TASK on r2SCAN+rVV10 geometries gives polar o-phase (Pca21) Hf<sub>0.5</sub>Zr<sub>0.5</sub>O<sub>2</sub>(001) with TiN(110) top and bottom contacts shorted together (t<sub>FE</sub> = 8 cation layers, ordered cations, B1-TiN strained to the FE lattice, abrupt monodomain model, P vs. cubic fluorite) (remark: the same calculation in HSE06 missed its lab check) an electron barrier (interface that the polarization points toward) of 0.78 eV.
TASK on r2SCAN+rVV10 geometries predicts that a shorted capacitor of wurtzite Al0.67Sc0.33N (0001) between Ti-ended TiN(111) electrodes (8 cation planes thick, ordered alloy with zigzag chains of the rarer cation, rock-salt TiN strained to fit the film, single domain, with 1/3 F added for each outermost cation at its top interface, polarized toward the top interface) (remark: the same calculation in HSE06 missed its lab check; the electrode is strained by up to 5.6%) has an electron barrier (interface that the polarization points away from) of 0.82 eV, an electron barrier (interface that the polarization points toward) of 1.60 eV, a hole barrier (interface that the polarization points away from) of 3.13 eV and a hole barrier (interface that the polarization points toward) of 2.35 eV.